{"formula": "a-SiO2 slab with 4.1 surface OH per nm²", "case": "MoOF4 adsorbed, surface cell area 1.45 nm², p = 10 Pa", "xc": "transition-state theory on rev-vdW-DF2//r²SCAN+rVV10", "remark": "not checked against measurements; one patch of a glass that a learned potential made; the slab has a lower form", "log10 θeq of the intact molecule at 250 °C, neglecting reactions": -5.9}